Computed values

formula  space group  case  method  remark  result
surface-hydroxylated m-HfO₂(1̄11) (2.3 OH_t and 2.3 OH_br per nm²)  -  Si atom (in CH3Cl2Si; bonded to C and 2 Cl, and to O of the surface) of reacted SiMeCl3 (split into CH3Cl2Si (on Hf and O) and Cl (on Hf)), coverage = 0.76/nm2  r²SCAN on r²SCAN+rVV10 geometries  other products may be lower  ground-state Bader charge of Si 2.93 e; Bader atomic charge q(Si) in the core-hole final state, hole charge counted 2.46 e; Bader electrons gained by the adsorbate upon core-hole creation (overestimates the charge transfer) 0.31
bare NiSi(010), in the setting Pnma, whose b is the shortest axis  -  Si atom (in C3H9Si; bonded to 3 C, and to Si of the surface) of reacted SiMe3(NHSiMe3) (split into C3H9Si (on Si) and C3H10NSi (on Si)), coverage 0.44 per nm²  r²SCAN on r²SCAN+rVV10 geometries  the thin slab distorts; the surface is metastable, as it has a lower form; other products may be lower  ground-state Bader charge of Si 2.27 e; Bader atomic charge q(Si) in the core-hole final state, hole charge counted 1.03 e; Bader electrons gained by the adsorbate upon core-hole creation (overestimates the charge transfer) 1.12
TiTaN₂  I4₁/amd  one excess Si atom, ordered alloy, kick-out configuration on the N site  DFT-r2SCAN  -  partial charge on silicon from Bader analysis -0.19 e; μ(Si) 0 μ_B; relaxation volume 24.3 Å3; shortest Si-N interatomic distance 1.69 Å
wurtzite aluminum nitride  P6₃mc  silicon–yttrium defect pair (SiAl–YAl), charge +1, atom: Si with 4 N at 1.73 to 1.79 Å, part of the defect  DFT-r2SCAN  -  ground-state Bader charge of Si 3.02 e
orthorhombic Hf0.5Zr0.5O2 between TiN(111) electrodes with 5.6 more O per nm²  -  added Si atom (bonded to 4 O at 1.62 to 1.66 Å; 3.2 Å into the orthorhombic Hf0.5Zr0.5O2 from the electrode's outer plane that the polarization points away from) at Si on Zr's site (3.2 Å into the orthorhombic Hf0.5Zr0.5O2 from the electrode's outer plane that the polarization points away from) in a stack  DFT-r2SCAN  one small model of the interface; the oxide has a head-to-head domain wall  ground-state Bader charge of Si 3.31 e; electron gain on the core-hole atom in bands within about 1 eV of the Fermi level 0.05
clean Pd(111)  -  Si atom (in ClSi; bonded to Cl, and to 3 Pd of the surface) of reacted Si2Cl6 (split into Cl3Si (on Pd), 2 × Cl (on Pd) and ClSi (on Pd)), coverage = 0.95/nm2  r²SCAN on r²SCAN+rVV10 geometries  other products may be lower  ground-state Bader charge of Si 1.88 e; Bader atomic charge q(Si) in the core-hole final state, hole charge counted 0.88 e; Bader electrons gained by the adsorbate upon core-hole creation (overestimates the charge transfer) 1.78
ZrSiO4  I41/amd  vacancy of O next to a vacancy of O, charge -2, atom: Si with 3 O at 1.70 to 1.71 Å, 1.3 Å from the defect  DFT-r2SCAN  the vacancy's electrons may be shared out unevenly  ground-state Bader charge of Si 1.73 e; Δq_Bader(Si) relative to the pristine bulk -1.46 e
clean Al(111)  -  Si atom (bonded to 2 N and 2 C) of intact adsorbed SiMe2(NMe2)2, coverage = 0.91/nm2  r²SCAN on r²SCAN+rVV10 geometries  the hole is probably overscreened in this small cell  Bader atomic charge q(Si) in the core-hole final state, hole charge counted 2.29 e; Bader electrons gained by the adsorbate upon core-hole creation (overestimates the charge transfer) 0.36
hafnium mononitride (HfN)  Fm3̄m  one excess Si atom, having replaced one N by kick-out, that N pushed off its site  DFT-r2SCAN  -  partial charge on silicon from Bader analysis -0.70 e; μ(Si) 0 μ_B; relaxation volume 22.7 Å3; shortest Si-N interatomic distance 1.71 Å
beta-Si₃N₄ (0001) (clean surface)  -  surface Si atom (bonded to H and 3 N; 0.3 Å below the adsorbate-free surface's top heavy atom) beside intact adsorbed SiHMe3, coverage = 0.67/nm2  r²SCAN on r²SCAN+rVV10 geometries  the surface is metastable, as it has a lower form; at best metastable, as a reacted form is lower  ground-state Bader charge of Si 2.97 e; Bader atomic charge q(Si) in the core-hole final state, hole charge counted 2.75 e
clean Ta(110)  -  Si atom (bonded to N and 3 C; one of 2 alike) of intact adsorbed SiMe3(NHSiMe3), coverage = 0.81/nm2  r²SCAN on r²SCAN+rVV10 geometries  -  ground-state Bader charge of Si 2.83 e; Bader atomic charge q(Si) in the core-hole final state, hole charge counted 2.02 e; Bader electrons gained by the adsorbate upon core-hole creation (overestimates the charge transfer) 0.44; spread of the Si 2p3/2 initial-state shifts across like atoms (highest minus lowest) 0.05 eV